DFT results

VTi6Sb2 (P-62m) / r2SCAN meta-GGA / mean density of states in a window of roughly ±0.4 eV centred on EF: 0.957 states/eV per atom
CdZn3Se3Te (R3m), Ag substituting for Cd, 1 in 4 / r2SCAN meta-GGA / length of lattice vector a: 8.349 Å / unit-cell parameter c: 10.10 Å / avg. dopant–NN distance (4 neighbors): 2.629 Å / volume change per atom: -0.788 %
LaI3 (Cmcm), sheet, 3 layers / HSE06+D3(BJ) / ionization potential: 6.54 eV
AlGa2As2P (F222) / GGA-PBEsol / density: 5.486 g/cc / mean nearest-neighbour (NN) spacing: 2.548 Å / length of lattice vector a: 2.823 Å / cell parameter along the b axis: 7.032 Å / unit-cell parameter c: 21.18 Å / average distance d_avg from As to the 6 nearest atoms: 2.690 Å